First-principles data

r²SCAN gives an In atom (bonded to 5 O; 3.75 Å from the defect) at interstitial H (charge +1; as a hydroxyl; nearest metals Ga at 2.4 Å, Zn at 2.4 Å, Zn at 2.7 Å, In at 3.0 Å and In at 3.2 Å) in amorphous In-Ga-Zn oxide (In:Ga:Zn = 3:1:1) (remark: not checked against measurements; a learned potential made the glass; without the cell's charged background, about 0.2 eV higher per unit of positive charge; with the core hole its sign may differ) an In 1s binding energy shift in the initial-state approximation, relative to the In mean in the pristine film of 0.43 eV and a defect-induced initial-state shift in the In 1s binding energy of the same atom of 0.12 eV.
r²SCAN gives an In atom (bonded to 6 O; to 5 O without the defect; 3.60 Å from the defect) at interstitial H (charge -1; as H on metal; nearest metals Zn at 1.7 Å, Zn at 1.9 Å, In at 2.3 Å, Ga at 2.4 Å and Zn at 3.1 Å) in amorphous In-Ga-Zn oxide (In:Ga:Zn = 5:1:3) (remark: not checked against measurements; a learned potential made the glass; usually not the lowest form at this charge; without the cell's charged background, about 0.2 eV higher per unit of positive charge; with the core hole its sign may differ) an In 1s binding energy shift in the initial-state approximation, relative to the In mean in the pristine film of -0.14 eV and a defect-induced initial-state shift in the In 1s binding energy of the same atom of -0.53 eV.
r²SCAN gives an In atom (bonded to 5 O; to 6 O without the defect; 3.80 Å from the defect) at interstitial H (charge -1; as H on metal; nearest metals Zn at 1.7 Å, Zn at 1.8 Å, In at 2.9 Å, Zn at 3.0 Å and Zn at 3.2 Å) in amorphous indium zinc oxide with an atomic In:Zn ratio of 1:2 (remark: not checked against measurements; a learned potential made the glass; usually not the lowest form at this charge; without the cell's charged background, about 0.2 eV higher per unit of positive charge; with the core hole its sign may differ) an In 1s binding energy shift in the initial-state approximation, relative to the In mean in the pristine film of 0.17 eV and a defect-induced initial-state shift in the In 1s binding energy of the same atom of 0.02 eV.
r²SCAN gives an In atom (bonded to 5 O; 3.49 Å from the defect) at interstitial H (charge -1; as H on metal; nearest metals Ga at 1.6 Å, In at 2.3 Å, In at 3.0 Å, Ga at 3.4 Å and In at 3.5 Å) in amorphous indium gallium oxide with an atomic In:Ga ratio of 3:1 (remark: not checked against measurements; a learned potential made the glass; usually not the lowest form at this charge; includes a lasting rearrangement of the glass; without the cell's charged background, about 0.2 eV higher per unit of positive charge; with the core hole its sign may differ) an In 1s binding energy shift in the initial-state approximation, relative to the In mean in the pristine film of 0.37 eV and a defect-induced initial-state shift in the In 1s binding energy of the same atom of -0.02 eV.
r²SCAN gives an In atom (bonded to 5 O and 1 H; to 5 O without the defect; 2.29 Å from the defect) at interstitial H (charge -1; as H on metal; nearest metals Ga at 1.5 Å, In at 2.3 Å, Ga at 3.2 Å, In at 3.3 Å and Ga at 3.3 Å) in amorphous In-Ga oxide (In:Ga = 1:1) (remark: not checked against measurements; a learned potential made the glass; usually not the lowest form at this charge; without the cell's charged background, about 0.2 eV higher per unit of positive charge; with the core hole its sign may differ) an In 1s binding energy shift in the initial-state approximation, relative to the In mean in the pristine film of 0.37 eV and a defect-induced initial-state shift in the In 1s binding energy of the same atom of -0.14 eV.
r²SCAN predicts that an In atom (bonded to 5 O; 2.95 Å from the defect) at interstitial H (charge -1; as H on metal; nearest metals In at 2.0 Å, In at 2.1 Å, In at 2.8 Å, In at 3.0 Å and Zn at 3.0 Å) in amorphous In-Zn oxide (In:Zn = 2:1) (remark: not checked against measurements; a learned potential made the glass; usually not the lowest form at this charge; includes a lasting rearrangement of the glass; without the cell's charged background, about 0.2 eV higher per unit of positive charge; with the core hole its sign may differ) has an In 1s binding energy shift in the initial-state approximation, relative to the In mean in the pristine film of 0.31 eV and a defect-induced initial-state shift in the In 1s binding energy of the same atom of -0.11 eV.
r²SCAN predicts that an In atom (bonded to 7 O; 3.64 Å from the defect) at an O vacancy with one H 2.8 Å away (charge -1; as H on metal; the missing O was bonded to 2 In and 2 Ga; the metals nearest to the vacant site are In at 1.8 Å, Ga at 1.9 Å, In at 2.2 Å, Ga at 2.5 Å and Ga at 3.6 Å) in amorphous indium gallium oxide with an atomic In:Ga ratio of 2:1 (remark: not checked against measurements; a learned potential made the glass; metals trap two of the electrons, and in HSE06 such forms are almost never as stable as charge +1; includes a lasting rearrangement of the glass; without the cell's charged background, about 0.2 eV higher per unit of positive charge; with the core hole its sign may differ) has an In 1s binding energy shift in the initial-state approximation, relative to the In mean in the pristine film of 0.40 eV and a defect-induced initial-state shift in the In 1s binding energy of the same atom of 0.12 eV.
r²SCAN predicts that an In atom (bonded to 6 O; 3.95 Å from the defect) at an O vacancy (charge 0; the missing O was bonded to 3 In; nearest metals In at 1.6 Å, In at 1.9 Å, In at 2.1 Å, In at 3.6 Å and In at 3.6 Å) in amorphous In-Zn oxide (In:Zn = 5:1) (remark: not checked against measurements; a learned potential made the glass; with the core hole its sign may differ) has an In 1s binding energy shift in the initial-state approximation, relative to the In mean in the pristine film of -0.16 eV and a defect-induced initial-state shift in the In 1s binding energy of the same atom of 0.17 eV.
r²SCAN predicts that an In atom (with a share of the trapped electrons; neighbours O at 2.11, 2.18, 2.22 and 2.47 Å; nearest metal Ga at 2.68 Å; 3.66 Å from the defect) at interstitial H (charge -1; as a hydroxyl; nearest metals Ga at 2.2 Å, Ga at 2.3 Å, Ga at 2.3 Å, Ga at 2.6 Å and Ga at 2.7 Å) in amorphous indium gallium oxide with an atomic In:Ga ratio of 1:5 (remark: not checked against measurements; a learned potential made the glass; metals trap two of the electrons, and in HSE06 such forms are almost never as stable as charge +1; includes a lasting rearrangement of the glass; without the cell's charged background, about 0.2 eV higher per unit of positive charge; with the core hole its sign may differ) has an In 1s binding energy shift in the initial-state approximation, relative to the In mean in the pristine film of 0.05 eV and a defect-induced initial-state shift in the In 1s binding energy of the same atom of 0.42 eV.
r²SCAN predicts that an In atom (bonded to 6 O; 3.44 Å from the defect) at an O vacancy with one H 2.3 Å away (charge -1; as H on metal; the missing O was bonded to 1 In and 3 Zn; the metals nearest to the vacant site are In at 1.5 Å, Zn at 1.7 Å, Zn at 1.9 Å, Zn at 2.4 Å and Zn at 3.4 Å) in amorphous In-Zn oxide (In:Zn = 1:1) (remark: not checked against measurements; a learned potential made the glass; it may ionize in a larger cell; metals trap two of the electrons, and in HSE06 such forms are almost never as stable as charge +1; without the cell's charged background, about 0.2 eV higher per unit of positive charge; with the core hole its sign may differ) has an In 1s binding energy shift in the initial-state approximation, relative to the In mean in the pristine film of -0.04 eV and a defect-induced initial-state shift in the In 1s binding energy of the same atom of -0.10 eV.
r²SCAN predicts that an In atom (bonded to 5 O; 3.02 Å from the defect) at an O vacancy holding one H (charge +1; as H on metal; the missing O was bonded to 1 In and 2 Ga; nearest metals Ga at 1.6 Å, In at 2.5 Å, Ga at 2.8 Å, Ga at 2.8 Å and In at 3.2 Å) in In-Ga-Zn oxide (amorphous, 2:3:1 metal atomic ratio) (remark: not checked against measurements; a learned potential made the glass; includes a lasting rearrangement of the glass; without the cell's charged background, about 0.2 eV higher per unit of positive charge; with the core hole its sign may differ) has an In 1s binding energy shift in the initial-state approximation, relative to the In mean in the pristine film of 0.30 eV and a defect-induced initial-state shift in the In 1s binding energy of the same atom of 0.00 eV.